Simulation summary

N,N'-dimethylacetamidine adsorbed on α-cristobalite SiO2(101) with 4.9 single silanols per nm², undissociated, 0.61 molecules/nm² / r2SCAN+rVV10 (remark: at best metastable, as a reacted form is lower in r2SCAN+rVV10) / surface deformation energy 0.64 eV / deformation energy of the adsorbate 0.06 eV / adsorbate-surface interaction energy relative to the deformed fragments -1.96 eV / adsorption energy contribution from nonlocal vdW correlation -0.35 eV
low-density a-InGaZnO4 (ρ = 4.75 g/cm³), O atom (bonded to 1 In, 1 Ga and 1 Zn; 3.67 Å from the defect) at interstitial H (charge +1; as a hydroxyl; nearest metals Zn at 2.4 Å, In at 2.5 Å, Zn at 2.6 Å, Ga at 3.3 Å and Ga at 3.7 Å) / DFT-r2SCAN (remark: not checked against measurements; a learned potential made the glass; without the cell's charged background, about 0.2 eV higher per unit of positive charge; with the core hole its sign may differ) / O 1s binding energy shift in the initial-state approximation, relative to the O mean in the pristine film 0.07 eV / initial-state chemical shift of the O 1s XPS binding energy from the same atom's defect-free value 0.07 eV